Simulation summary

HSE06 hybrid DFT predicts that Rb2VSe5 in C2 has a calculated VBM–CBM gap of 1.38 eV. r2SCAN meta-GGA gives ZnRh₂Fe in Fm-3m a Fe 3d orbital occupancy per atom of 6.4, an occupied Fe 3d band centre relative to EF of -3.39 eV, a Rh 4d orbital occupancy per atom of 8.6, an occupied Rh 4d band centre relative to EF of -2.30 eV, a Zn 3d orbital occupancy per atom of 10 and an occupied Zn 3d band centre relative to EF of -6.76 eV.